Simulation summary

| crystal | space group | theory | result |
|---|---|---|---|
| Mg5CuO6 | C2/m, No. 12 | r2SCAN | 11 component of the elastic stiffness tensor in Voigt notation 302 GPa; 12 component of the elastic stiffness tensor in Voigt notation 90.0 GPa; 13 component of the elastic stiffness tensor in Voigt notation 76.2 GPa; 22 component of the elastic stiffness tensor in Voigt notation 375 GPa; 23 component of the elastic stiffness tensor in Voigt notation 77.2 GPa; 33 component of the elastic stiffness tensor in Voigt notation 353 GPa |
| In8CaLi4 | I4/mmm, No. 139 | r2SCAN | absorptive part of the interband relative permittivity at 3 eV 11; absorptive part of the interband relative permittivity at 5 eV 2.6 |
| In3Rh2Ca3 | P-62m, No. 189 | r2SCAN | E_f -0.50 eV per atom |
| C10H10Cl5FeN2 | Ama2, No. 40 | r²SCAN+rVV10 | mean net atomic charge of N from Bader analysis -1.37 e; mean net atomic charge of H from Bader analysis 0.23 e; mean net atomic charge of Fe from Bader analysis 1.59 e; mean net atomic charge of C from Bader analysis 0.20 e; mean net atomic charge of Cl from Bader analysis -0.65 e |
| BiGa4As3 | P-43m, No. 215 | r²SCAN+rVV10 | (Vxx − Vyy)/Vzz at the As site 0.00; magnitude of CQ(As) 24.8 MHz; frequency of the uppermost As NQR line 12.4 MHz |
| AuAg3Ba4 | Pm, No. 6 | r2SCAN | 46 component of the elastic stiffness tensor in Voigt notation -0.1 GPa |
| SnAu6Ag2 | C2/m, No. 12 | r2SCAN | spectral reflectance R(λ) at 450 nm 58 %; spectral reflectance R(λ) at 550 nm 75 %; spectral reflectance R(λ) at 633 nm 78 %; spectral reflectance R(λ) at 650 nm 78 % |
| C8H15B9O2Ru | P2_1, No. 4 | r²SCAN+rVV10 | minimum hydrogen–carbon bond distance d_min 1.08 Å; minimum carbon–oxygen bond distance d_min 1.14 Å; minimum hydrogen–boron bond distance d_min 1.18 Å; first-neighbor distance r(C–C) 1.39 Å; minimum ruthenium–carbon bond distance d_min 1.89 Å |
| NiTa5 | C2/m, No. 12 | r2SCAN | Ta 5d partial density of states at the Fermi level per eV per Ta atom 0.67; Ni 3d partial density of states at the Fermi level per eV per Ni atom 0.66 |
| CaBiMnO5 | P21/c | r²SCAN+U | effective mass of electrons along the crystallographic b axis 1.1 m0; electron effective mass at 7° from the normal to the ab plane 2.6 m0; me* at 7° from a 17 m0 |
| NpPS4 | I41/acd | r2SCAN | average Bader volume of Np 21.3 Å^3; average Bader volume of P 10.0 Å^3; average Bader volume of S 28.5 Å^3 |
| SrP2F12 | P-4m2, No. 115 | r²SCAN+rVV10 | Pugh's ductility index (B/G) 2.85; longitudinal acoustic velocity 2.90 km/s; shear wave velocity 1.42 km/s; average sound speed v_avg 1.59 km/s; θ_Debye 199 K; minimal lattice thermal conductivity (k_min) 0.56 W/(m·K) |
| PtIr9Rh2 | P4/mmm, No. 123 | r2SCAN | lightness (L*) 90; a* coordinate in CIELAB color space 1; CIE 1976 b* coordinate 0.00; chroma in the CIE L*a*b* colour space 1 |
| NaGeAs3 | P2_1/m, No. 11 | r²SCAN+rVV10 | mean net atomic charge of Na from Bader analysis 0.83 e; mean net atomic charge of Ge from Bader analysis 0.16 e; mean net atomic charge of As from Bader analysis -0.33 e |
| Ga3Ir4Y2Ge | P-4m2, No. 115 | r2SCAN | average volume per atom 17.9 Å³ per atom |
| ScYSe3 | C2, No. 5 | r²SCAN+rVV10 shifted to the HSE06 gap | refractive index n (λ → ∞) 2.71; optical dielectric constant 7.36; RI at 589 nm 3.09; static electronic birefringence 0.018; birefringence Δn at 589 nm 0.115; optical absorption edge at 1 μm⁻¹ (direct transitions only) 2.41 eV |
| SmRu4Sn6 | I-42m | r2SCAN | spectral reflectance R(λ) at 450 nm 50 %; spectral reflectance R(λ) at 550 nm 47 %; spectral reflectance R(λ) at 633 nm 44 %; spectral reflectance R(λ) at 650 nm 45 % |
| β-HfB2O5 | - | r2SCAN | 46 component of the elastic stiffness tensor in Voigt notation -10.0 GPa |
| Al5AgPtCa | Imm2, No. 44 | r2SCAN | 11 component of the elastic stiffness tensor in Voigt notation 145 GPa; 12 component of the elastic stiffness tensor in Voigt notation 58.1 GPa; 13 component of the elastic stiffness tensor in Voigt notation 45.4 GPa; 22 component of the elastic stiffness tensor in Voigt notation 160 GPa; 23 component of the elastic stiffness tensor in Voigt notation 68.9 GPa; 33 component of the elastic stiffness tensor in Voigt notation 163 GPa |
| C32H32N2O3 | C2, No. 5 | HSE06 | calculated band gap 4.36 eV |
| AgCuY | C2/m, No. 12 | r2SCAN | first-neighbor distance r(Cu–Cu) 2.44 Å; minimum copper–silver bond distance d_min 2.63 Å; minimum yttrium–copper bond distance d_min 2.89 Å |
| La5O2NS4 | C2/m | r²SCAN shifted to the HSE06 gap | n (λ = 589 nm, E at 31° to c) 2.48; refractive index along the b axis at 589 nm 2.51; refractive index at 589 nm in a direction 20° from the a axis 2.57 |
| Sc3Pt4Ba8O18 | Pm-3m, No. 221 | r2SCAN | E_f -2.56 eV per atom |
| RhAg2KF6 | R-3, No. 148 | r2SCAN | average volume per atom 15.5 Å³ per atom |